Calculations on Sb2S3 [R-3m] with vdW-DF2 (remark: without LO-TO splitting) yield a highest-frequency Γ mode without LO–TO splitting of 257 cm-1.